A S atom occupying a Cl lattice site in LuH$_{2}$O$_{2}$Cl (No. 62) (1 in 8) was studied in hybrid DFT (HSE06), where its calculated largest E$_{g}$ near the Fermi energy equals 3.323 eV, its calculated E$_{LUMO}$ − E$_{HOMO}$ equals 1.815 eV, its total spin magnetic moment of the cell equals 1 μB and its largest local spin magnetic moment μ$_{spin}$ equals 0.676 μB.

The (0001) surface of Mg4Au2Sn (R-3m) (7.7 Å film) was studied in r2SCAN+SOC, where its density of states within about 0.2 eV of the Fermi energy equals 0.269 states/eV per atom.

The (10-10) surface of SrPd2Ga (P63/mmc) (7.5 Å film) was studied in hybrid DFT (HSE06), where its work function Φ equals 3.18 eV.

Within BEEF-vdW, InGa$_{4}$Al(110) (No. 12) (11.8 Å film) (remark: doubtful) is found to have a density of states within about 0.2 eV of the Fermi energy of 0.376 states/eV per atom.

Within DFT-PBEsol, CoPt$_{3}$(100) (No. 139) (7.6 Å film) is found to have an E$_{surf}$ of 2.39 J/m^2.

Within hybrid DFT (HSE06), a (10$\bar{1}$0) thin film of Zr$_{6}$VGa$_{2}$ (about 13 Å thick (on the ordered crystal's own axes), with Sn for the outermost Ga) is found to have a density of states within about 0.2 eV of the Fermi energy of 0.776 states/eV per atom.

TiW$_{2}$(110) (No. 139) (11.1 Å film) was studied in DFT (r2SCAN), where its density of states within about 0.2 eV of the Fermi energy equals 0.885 states/eV per atom.

Within hybrid DFT (HSE06), a neutral In vacancy (site 6 of 6) in In3N2P (P3m1) (36-atom cell, from the pure elements) (remark: doubtful: it includes the strain energy of another functional's geometry) is found to have a defect formation enthalpy ΔH$_{f}$ of 5.57 eV.

Within PET-MAD-S 1.6 (machine-learned potential), AgCuZn$_{2}$(100) (No. 119) (7.4 Å film) is found to have an E$_{surf}$ of 1.24 J/m^2.

NiAuSn$_{2}$(100) (No. 59) (7.7 Å film) was studied in DFT-PBEsol, where its E$_{surf}$ equals 0.80 J/m^2.

Within DFT (r2SCAN), the (11-20) surface of CoNi3 (P-6m2) (6.1 Å film) (remark: doubtful: it includes the strain energy of another functional's geometry) is found to have an E$_{surf}$ of 2.49 J/m^2.

BaAg$_{2}$SiSe$_{2}$Te$_{2}$ (No. 42) was studied in MACE-MPA-0 (machine-learned potential), where its formation energy equals -0.65 eV per atom.